DFT results

In on P's site near the interface of pseudomorphic In0.5Ga0.5As on InP(001), 2.1 Å into the InP from interface 1, at a site bonded to 4 In
functional: HSE06
remark: one site in one model; this method missed its lab check
isotropic In-115 hyperfine coupling constant of the atom with the largest spin density, charge state -1: -89.4 MHz